First-principles data

| crystal | symmetry | method | result |
|---|---|---|---|
| Y3Ru2Ge | P4/mmm | r²SCAN | field gradient Vzz (Ru) 2.78 ×10²¹ V/m²; field gradient's asymmetry (Ru) 0.00; quadrupole coupling size (Ru) 30.9 MHz; highest NQR line (Ru) 9.27 MHz; field gradient Vzz (Ge) -0.89 ×10²¹ V/m²; field gradient's asymmetry (Ge) 0.00 |
| KLi2CrH6 | Pnnm | r²SCAN shifted to the HSE06 gap | refractive index at long wavelengths 1.85; electronic permittivity 3.43; refractive index at 589 nm 1.91; birefringence at long wavelengths 0.082; birefringence at 589 nm 0.098; Abbe number 19 |
| TiTa4W3 | Pmmm | r²SCAN | states at the Fermi level 0.84 per eV per atom |
| HfSiP | P4/nmm | r²SCAN | resistivity times mean free path along worst axis 49.2 ×10⁻¹⁶ Ω m² |
| YVFe10Co | Imm2 | r²SCAN | site moments (Y) -0.36 μB; site moments (V) -1.91 μB; site moments (Co) 1.85 μB |
| La6O5N | C2/m | r²SCAN | volume 17.3 Å³ per atom |
| Hf2Ni3CuAl2 | P3m1 | r²SCAN | nearest neighbours (Ni–Al) 2.42 Å; nearest neighbours (Cu–Al) 2.49 Å; nearest neighbours (Hf–Ni) 2.61 Å |
| Na2ZnB2O5 | C2/c | HSE | computed band gap 5.34 eV |
| Sr2FeTiO6 | Fm-3m | r²SCAN+U | unscreened plasma energy of free electrons 2.71 eV; lowest plasmon 1.41 eV; width of clear window above plasmon 0.00 eV; sunlight absorbed by an opaque piece 70 %; daylight through a 10 nm film 90 %; mean interband ε2 from 800 to 2500 nm 5.9 |
| K4AgBr5 | I4 | r²SCAN+rVV10 | nearest neighbours (Ag–Br) 2.83 Å; nearest neighbours (K–Br) 3.14 Å |
| Ba3Sb2S7 | C2/c | r²SCAN+rVV10 | electron mass (at 18° from c) 0.89 m_e; electron mass (along b) 1.2 m_e; electron mass (at 18° from the normal to the bc plane) 3.3 m_e |
| SrZn2GaSn | I4mm | r²SCAN | permittivity at 633 nm (ε1) 5.8; permittivity at 633 nm (ε2) 22 |